Interstitial Ti diffusion in HfB2 (P6/mmm) was studied in PBEsol on r2SCAN geometries (remark: not checked against measurements; may not be converged with the cell's size), where its solution energy at the highest saddle (against bulk Ti) equals 13.00 eV.